Simulation summary

compound & space group & method & result \\
\hline
Cu$_5$ZnAl$_2$ & I4/mmm & DFT-r2SCAN & mean Bader basin volume (Cu) 14.4 Å³; mean Bader basin volume (Zn) 12.2 Å³; mean Bader basin volume (Al) 7.5 Å³ \\
PbIF (lead fluoroiodide) & P4/nmm & r²SCAN+rVV10 & mean Bader basin volume (Pb) 22.4 Å³; mean Bader basin volume (I) 43.1 Å³; mean Bader basin volume (F) 13.4 Å³ \\